Computed values

Crystal; System; Theory; Remark; Harmonic wavenumber of the lowest mode in the band [cm⁻¹]; Position of the band's highest-lying mode in the harmonic approximation [cm⁻¹]; Harmonic IR band position for out-of-plane polarization [cm⁻¹]; Harmonic vibrational frequency (E ∥ surface) [cm⁻¹]
amorphous SiO2 with 4.1 OH per nm²; band of the Si-O stretch of OH bonded to Si (3 modes per cell) at the reacting site before the step O-H* + O-Hf(OH)3* → (O)2Hf(OH)2* + H2O (earlier: HfCl4 binds at O-H and loses Cl as HCl, then H2O replaces the grafted group's Cl with OH, releasing HCl (three times)), 1.5 nm² cell; r2SCAN+rVV10; "such values missed their lab check in r2SCAN+rVV10; one small patch, and a learned potential made the glass"; 951; 1001; 982; 971